Calculated properties

Calculations on the reaction O-H* + hexyne → O-(hexyne·H)* (hexyne = 3-hexyne) on amorphous TiO2 with 4.1×10¹⁴ OH/cm² (1.46 nm² periodic slab model) with rev-vdW-DF2//r2SCAN+rVV10 (remark: not checked against measurements; one patch of a glass that a learned potential made) yield a ΔE, separated reactants → adsorbed products of -1.15 eV.
With RPBE//rev-vdW-DF2, we obtain for the reaction MoH(Cp)* → MoH* + (Cp)* on Mo(110) (remark: this method puts whole depositions too far uphill) a reaction energy with each species adsorbed separately of 0.10 eV.
Calculations on the reaction O-H* + MoO2Cl2 → O-MoOCl2(OH)* on amorphous WO3 surface bearing 4.1 OH groups per square nanometer, a model of the native oxide on W metal (1.46 nm² periodic slab model) with optB88-vdW//r2SCAN+rVV10 (remark: not checked against measurements; one patch of a glass that a learned potential made) yield a ΔE, separated reactants → adsorbed products of -0.82 eV.
Calculations on the reaction CH3CH2CHC* → CH3CHCHC* + H* on Si-terminated TiSi(210) (axes b < c < a) with r2SCAN+rVV10//rev-vdW-DF2 (remark: not checked against measurements) yield a reaction energy with each species adsorbed separately of -0.04 eV.
With optB88-vdW//rev-vdW-DF2, we obtain for Al(C2H5)3F(a) → Al(C2H5)2F(a) + C2H5(a) at the Al-terminated Al3Ta(110) surface (remark: this method puts whole depositions too far uphill) a reaction energy with each species adsorbed separately of -0.31 eV.
With r2SCAN+rVV10, we obtain for the reaction [C6H13S]* + MoCl5 → Cl* + [C6H13S]MoCl4 at a full inhibitor layer of hexanethiol (bound by HexSH → C6H13S* + ½ H2; 6.1 per nm²), less one molecule per cell, on clean (110) surface of tungsten (1.48 nm² periodic slab model) (remark: not checked against measurements; the reference layer relaxed to a lower form) a ΔEr for non-interacting reactants going to non-interacting products of 1.17 eV.
Calculations on CH3CH(CH3)NCHCHN* dissociation to CH3CH(CH3)NCHCH* + N* on the NiSi(111) surface exposing both Ni and Si with RPBE//rev-vdW-DF2 (remark: not checked against measurements) yield a reaction energy with each species adsorbed separately of -0.64 eV.
With optB88-vdW//rev-vdW-DF2, we obtain for the IrSi(011) surface reaction cyclo[C(CH2CH3)(SiH3)CHCHCHCH]* → cyclo[C(CH2CH3)(SiH2)CHCHCHCH]* + H* (silicon termination, unit cell with b < a < c) (remark: not checked against measurements) a reaction energy with each species adsorbed separately of -1.20 eV.